DFT results

Na2TlPSe4 (I-42m, tetragonal)
functional: DFT (PBEsol)
remark: doubtful
directionally averaged hole effective mass (harmonic mean): 1.025 m_e

MgZn2SSe2 (I-4m2)
functional: GLLB-SC
directionally averaged hole effective mass (harmonic mean): 0.427 m_e